Within HSE12s, InGa₅Sb₆ in No. 156 ((101̄0) in-plane biaxial strain of -2%) is found to have a calculated Eg of 0.28 eV.
Ga₂Te₅ in No. 87 (uniaxial strain ∥ [100]: +1.5%) was studied in MACE-MPA-0 (machine-learned potential), where its strain energy per atom equals 0.711 meV/atom and its uniaxial stress σ (positive in tension) equals 0.453 GPa.
KCO₂H in No. 63 was studied in HSE, where its calculated Eg equals 6.03 eV.
Within HSE, Ti₅Ta in No. 189 (remark: without LO-TO splitting) is found to have a highest Γ-point phonon frequency of 296 1/cm.
Within r²SCAN, TiAlO₃ in No. 148 ((0001) in-plane biaxial strain of +0.5%) is found to have a lattice strain Δd/d0 of the (0001) planes of -0.371 %.
Ca2Cu2SiGe in P-6m2 was studied in MS0, where its DOS near EF (about ±0.2 eV) equals 0.691 states/eV per atom.
InGaO₃ II (strained +2.25% in shear between [0001] and [112̄0]) was studied in r²SCAN (remark: without LO-TO splitting), where its highest Γ-point phonon frequency equals 674 1/cm.
zinc-blende BeTe (strained +2.25% in shear between [110] and [001]) was studied in GGA-PBEsol, where its static dielectric constant equals 8.6.
Hg2Zn2Se3Te in C2 was studied in Stillinger-Weber (force field), where its bulk modulus K equals 59 GPa.
Within r²SCAN, NbCoNiSi₂ in No. 119 is found to have a volume per atom of 12.7 Å³ per atom.
ReAlB₄ in No. 191 was studied in rVV10 (remark: doubtful: it includes the strain energy of another functional's geometry), where its formation enthalpy equals 0.13 eV atom⁻¹.
Mg₂CoSn in No. 194 (+2% [112̄0] uniaxial strain, lateral dimensions fixed) was studied in BLYP, where its DOS near EF (about ±0.2 eV) equals 0.595 states/eV per atom.